DFT results

vdW-DF-C09 gives a neutral iron self-interstitial in tetragonal ordered LaFeGe0.5Si0.5 (P4mm, tetragonal) (24-atom simulation cell, with respect to the elemental phases) (remark: doubtful: it includes the strain energy of another functional's geometry) an E_f of 1.7 eV. PBEsol+D3(BJ) predicts that the neutral oxygen vacancy (next to 1 Cu and 2 Si) in rhombohedral CuGaSi2O6 (R3, rhombohedral) (40-atom simulation cell, with respect to the elemental phases) (remark: doubtful: it includes the strain energy of another functional's geometry) has an E_f of 4.4 eV. HSE06 gives the neutral carbon vacancy in orthorhombic V4C2Si (Cmcm, orthorhombic) (42-atom simulation cell, with respect to the elemental phases) (remark: doubtful: it includes the strain energy of another functional's geometry) an E_f of 1.9 eV. PBEsol gives the neutral molybdenum vacancy (site 1 of 3) in monoclinic Mo2N3 (Cm, monoclinic) (supercell size: 30 atoms, chemical potential limit: N-rich) an E_f of 5.6 eV. PET-OMat-S (machine-learned potential) predicts that the neutral magnesium vacancy in tetragonal MgSc5Pt4 (P4/mmm, tetragonal) (40-atom simulation cell, with respect to the elemental phases) has an E_f of 1.3 eV. SevenNet-l3i5 (machine-learned potential) predicts that a neutral W vacancy (next to 3 Mo and 5 W) in W4Mo3 (C2/m) (28-atom cell, Mo-rich) has an E_f of 3.2 eV. r2SCAN gives the neutral germanium vacancy (next to 3 As and 1 Ge) in monoclinic Ge3As2P (C2/m, monoclinic) (36-atom simulation cell, with respect to the elemental phases) (remark: doubtful: it includes the strain energy of another functional's geometry) an E_f of 2.7 eV. r2SCAN+D4 predicts that the neutral strontium vacancy in tetragonal Sr2AlBiO6 (I4/m, tetragonal) (30-atom simulation cell, with respect to the elemental phases) has an E_f of 10.1 eV. LDA gives the neutral sulfur vacancy (next to 2 Hf and 1 Zr) in triclinic Hf2Zr2SnS10 (P-1, triclinic) (30-atom simulation cell, with respect to the elemental phases) (remark: doubtful: it includes the strain energy of another functional's geometry) an E_f of 2.8 eV. r2SCAN predicts that a neutral rhodium-on-lanthanum antisite defect in tetragonal LaYRh4Si4 (P4/mmm, tetragonal) (40-atom simulation cell, with respect to the elemental phases) has an E_f of 2.9 eV. MS0 predicts that the neutral aluminum vacancy (site 1 of 3) in monoclinic CoPtNi3Al3 (Pm, monoclinic) (24-atom simulation cell, with respect to the elemental phases) (remark: doubtful: it includes the strain energy of another functional's geometry) has an E_f of 3.1 eV. PBEsol gives the neutral oxygen vacancy (site 1 of 4) in monoclinic LiGaAs2O7 (C2, monoclinic) (33-atom simulation cell, with respect to the elemental phases) an E_f of 2.5 eV.